gaseous TaFCl, name: chlorofluorotantalum
functional: B2GP-PLYP-D3(BJ)//ωB97X-D3(BJ)
remark: the doublet is spin-contaminated, so the true gap may differ much; a ground state's spin is unsure
electronic energy of the doublet relative to the quartet: 0.15 eV

gaseous FeCpCl(CO)⁻, quartet, anion of: carbonylchloro(cyclopentadienyl)iron
functional: ωB97M-V//ωB97X-D3(BJ)
remark: a ground state's spin is unsure
electronic energy of the doublet relative to the quartet: 0.06 eV

gaseous Ti(NEt2), name: (diethylamido)titanium
functional: r2SCAN-D4//ωB97X-D3(BJ)
remark: the doublet is spin-contaminated, so the true gap may differ much; a ground state's spin is unsure
electronic energy of the doublet relative to the quartet: 0.44 eV

gaseous IrCp⁻, quartet, anion of: (cyclopentadienyl)iridium
functional: B2GP-PLYP-D3(BJ)//ωB97X-D3(BJ)
electronic energy of the doublet relative to the quartet: 0.61 eV

gaseous PdS⁺, quartet, cation of: palladium monosulfide
functional: r2SCAN-D4//ωB97X-D3(BJ)
remark: the doublet is spin-contaminated, so the true gap may differ much
electronic energy of the doublet relative to the quartet: 0.23 eV

gaseous WCl2(OH), name: dichloro(hydroxo)tungsten
functional: B2GP-PLYP-D3(BJ)//ωB97X-D3(BJ)
remark: the doublet is spin-contaminated, so the true gap may differ much
electronic energy of the doublet relative to the quartet: 0.40 eV

gaseous ZrCp(OH)⁻, quartet, anion of: (cyclopentadienyl)(hydroxo)zirconium
functional: B2GP-PLYP-D3(BJ)//ωB97X-D3(BJ)
remark: a ground state's spin is unsure
electronic energy of the doublet relative to the quartet: 0.03 eV

gaseous NbOBr⁻, quartet, anion of: bromooxoniobium
functional: r2SCAN-D4//ωB97X-D3(BJ)
remark: the doublet is spin-contaminated, so the true gap may differ much
electronic energy of the doublet relative to the quartet: 0.37 eV

gaseous ReCl3⁺, quartet, cation of: rhenium trichloride
functional: r2SCAN-D4//ωB97X-D3(BJ)
remark: the doublet is spin-contaminated, so the true gap may differ much
electronic energy of the doublet relative to the quartet: 0.41 eV

gaseous IrCl⁺, quartet, cation of: iridium monochloride
functional: B2GP-PLYP-D3(BJ)//ωB97X-D3(BJ)
remark: the doublet is spin-contaminated, so the true gap may differ much
electronic energy of the doublet relative to the quartet: 0.44 eV

gaseous IrF⁺, quartet, cation of: iridium monofluoride
functional: B2GP-PLYP-D3(BJ)//ωB97X-D3(BJ)
remark: the doublet is spin-contaminated, so the true gap may differ much
electronic energy of the doublet relative to the quartet: 0.46 eV

gaseous VOCl⁻, quartet, anion of: chlorooxovanadium
functional: B2GP-PLYP-D3(BJ)//ωB97X-D3(BJ)
remark: the doublet is spin-contaminated, so the true gap may differ much
electronic energy of the doublet relative to the quartet: 0.47 eV

gaseous PtF6⁺, quartet, cation of: platinum hexafluoride
functional: PBE0-D3(BJ)//ωB97X-D3(BJ)
remark: the doublet is spin-contaminated, so the true gap may differ much
electronic energy of the doublet relative to the quartet: 0.33 eV

gaseous Mo(OMe)3, name: trimethoxomolybdenum
functional: ωB97M-V//ωB97X-D3(BJ)
electronic energy of the doublet relative to the quartet: 0.37 eV

gaseous Mo(OMe)4⁻, quartet, anion of: tetramethoxomolybdenum
functional: ωB97M-V//ωB97X-D3(BJ)
remark: a ground state's spin is unsure
electronic energy of the doublet relative to the quartet: 0.07 eV

gaseous NiCl2(NHMe2)⁺, quartet, in loosely held pieces, cation of: dichloro(dimethylamine)nickel
functional: PBE0-D3(BJ)//ωB97X-D3(BJ)
remark: a ground state's spin is unsure
electronic energy of the doublet relative to the quartet: -0.06 eV

gaseous TaI3⁻, quartet, anion of: tantalum triiodide
functional: ωB97M-V//ωB97X-D3(BJ)
remark: the doublet is spin-contaminated, so the true gap may differ much
electronic energy of the doublet relative to the quartet: 0.45 eV

gaseous TiCpCl⁻, quartet, anion of: chloro(cyclopentadienyl)titanium
functional: ωB97M-V//ωB97X-D3(BJ)
remark: the doublet is spin-contaminated, so the true gap may differ much; a ground state's spin is unsure
electronic energy of the doublet relative to the quartet: 0.10 eV

gaseous MoCpH2, name: (cyclopentadienyl)dihydridomolybdenum
functional: ωB97M-V//ωB97X-D3(BJ)
electronic energy of the doublet relative to the quartet: 0.19 eV

gaseous Mo(CO)2(NH3)⁺, quartet, cation of: amminedicarbonylmolybdenum
functional: B2GP-PLYP-D3(BJ)//ωB97X-D3(BJ)
remark: a ground state's spin is unsure
electronic energy of the doublet relative to the quartet: -0.02 eV

gaseous NbOF⁻, quartet, anion of: fluorooxoniobium
functional: r2SCAN-D4//ωB97X-D3(BJ)
remark: the doublet is spin-contaminated, so the true gap may differ much; a ground state's spin is unsure
electronic energy of the doublet relative to the quartet: 0.23 eV

gaseous NiO⁺, quartet, cation of: nickel monoxide
functional: ωB97M-V//ωB97X-D3(BJ)
remark: the doublet is spin-contaminated, so the true gap may differ much
electronic energy of the doublet relative to the quartet: 0.42 eV

gaseous Mn(CO)3, name: tricarbonylmanganese
functional: ωB97M-V//ωB97X-D3(BJ)
remark: the doublet is spin-contaminated, so the true gap may differ much
electronic energy of the doublet relative to the quartet: 0.46 eV

gaseous Nb(NMe2)3⁻, quartet, anion of: tris(dimethylamido)niobium
functional: ωB97M-V//ωB97X-D3(BJ)
remark: a ground state's spin is unsure
electronic energy of the doublet relative to the quartet: 0.10 eV